Calculated properties

## amorphous InGaZnO4 with 6.9 OH per nm², band of the symmetric In-O stretch of OH bonded to In and Zr (mixed with the Zr-O stretch of OH bonded to In and Zr; antisymmetric Zn-O stretch of O bonded to two Zn and Zr; one mode per cell) at the reacting site after the step O-ZrCl3* + H2O → O-ZrCl2(OH)* + HCl (earlier: ZrCl4 binds at O-H and loses Cl as HCl), 1.2 nm² cell
rev-vdW-DF2 results
remark: such values missed their lab check in r2SCAN+rVV10; one small patch, and a learned potential made the glass; other bonds also changed, which the equation doesn't show; the product may have lower forms; less sure, as it couples to atoms that were held
harmonic wavenumber: 433 cm-1

## (101)-oriented alpha-cristobalite SiO2 with 4.9 Q3 Si-OH surface sites per nm², band of the bend of OH bonded to Si (2 modes per cell) at the reacting site before the step O-HfI3* + H2S → O-HfI2(SH)* + HI (earlier: HfI4 binds at O-H and loses I as HI), in-plane cell area of 1.6 nm²
rev-vdW-DF2 results
remark: such values missed their lab check in r2SCAN+rVV10
harmonic wavenumber (intensity-weighted mean): 868 cm-1

## ferroelectric orthorhombic hafnium(IV) oxide, Mg substitutional on Hf complexed with a N substitutional on O, charge +2, at a 3-fold site of O, C1 symmetry, local vibrational mode: the highest of 2
DFT (r2SCAN) results
remark: its lab check passed, but had no case like this
harmonic wavenumber: 1128 cm-1
harmonic wavenumber (¹⁵N in place of ¹⁴N at the defect's N): 1105 cm-1

## 4H-SiC [P63mc], B on Si's site next to O on C's site, 4H polytype, charge +1, Cs symmetry, local vibrational mode: the 2nd highest of 2, mostly of atoms other than the defect's B and O, in a phonon gap
PBEsol at r²SCAN's lattice results
remark: its lab check passed, but had no case like this
harmonic wavenumber: 692 cm-1

## H–Si(100)(2×1) with one Si–H bond per dimer atom, band of the Si-H stretch of SiH bonded to three Si (3 modes per cell) at the reacting site after the step Si-H* + Hf(OMe)4 → Si-Hf(OMe)3* + MeOH, in-plane cell area of 1.2 nm²
DFT (PBEsol) results
remark: the product may have lower forms
harmonic wavenumber (intensity-weighted mean): 2068 cm-1

## β-Si3N4(0001) with 6.0 NH2/nm² and 6.0 NH/nm², band of the rock of CH2 bonded to C and N (mixed with the rock of CH3 bonded to C; rock of CH3 bonded to N; the higher in wavenumber of 2 such; one mode per cell) at the reacting site before the step N-Hf(NH2)(NEtMe)2* + NH3 → N-Hf(NH2)2(NEtMe)* + HNEtMe (earlier: Hf(NEtMe)4 binds at N-H and loses NEtMe as HNEtMe, then NH3 replaces the grafted group's NEtMe with NH2, releasing HNEtMe), in-plane cell area of 1.5 nm²
r²SCAN+rVV10 results
remark: such values missed their lab check in r2SCAN+rVV10
harmonic wavenumber: 1163 cm-1

## aluminium nitride (AlN), C substitutional on Al, charge 0, Cs symmetry, local vibrational mode: the 2nd highest of 3
PBEsol at r²SCAN's lattice results
harmonic wavenumber: 992 cm-1

## 2H-moly disulfide, Re substitutional on Mo complexed with H at an interstitial site, 2H polytype, at the measured lattice, charge 0, Cs symmetry, local vibrational mode: the 2nd highest of 3, a bend or wag of H across its bond to S
RPBE results
harmonic wavenumber: 800 cm-1

## gallium mononitride (GaN), As substitutional on N complexed with a B substitutional on Ga, charge +2, C1 symmetry, local vibrational mode: the highest of 8
PBEsol at r²SCAN's lattice results
harmonic wavenumber: 925 cm-1

## uncovered (0001) face of ruthenium, band of the rock of CH3 bonded to three Ru (the higher in wavenumber of 2 such; one mode per cell) at the reacting site after the step OMe* → O* + CH3* (earlier: OMe is adsorbed alone), in-plane cell area of 1.0 nm²
rev-vdW-DF2 results
remark: such values missed their lab check in r2SCAN+rVV10; the product may have lower forms
harmonic wavenumber: 464 cm-1

## hydroxylated α-Al2O3(0001) with a bridging OH density of 15.3 nm⁻², band of the Al-O stretch of OH bonded to two Al (mixed with the bend of OH bonded to two Al; one mode per cell) at the reacting site before the step O-H* + (O)2MoF4* → (O)3MoF3* + HF (earlier: MoF6 binds at O-H and loses F as HF, then the grafted group loses F as HF to another O-H), in-plane cell area of 1.4 nm²
rev-vdW-DF2 results
remark: such values missed their lab check in r2SCAN+rVV10; less sure, as it couples to atoms that were held
harmonic wavenumber: 704 cm-1

## uncovered (111) face of iridium, band of the C-H stretch of CH2 bonded to C and Ir (the lower in wavenumber of 2 such; one mode per cell) at the reacting site after the step ZnEt* → Zn* + Et* (earlier: ZnEt2 dissociates at its bond to Et), in-plane cell area of 1.0 nm²
rev-vdW-DF2 results
remark: such values missed their lab check in r2SCAN+rVV10; the product may have lower forms
harmonic wavenumber: 2856 cm-1